Calculated properties

When the gas-phase ligand exchange Pt(MeCp)(CH3)3 + AlI3 → Pt(MeCp)(CH3)2I + Al(CH3)I2 is calculated with ωB97X-D3(BJ), the Pt-I distance (new bond in the first product) is 2.59 Å, the Pt-I Mayer bond order (new bond in the first product) is 0.82, the Hirshfeld charge on the Pt in the first product is 0.45 e, the Al-C distance (new bond in the second product) is 1.93 Å, the Al-C Mayer bond order (new bond in the second product) is 1.14 and the Hirshfeld charge on the Al in the second product is 0.44 e.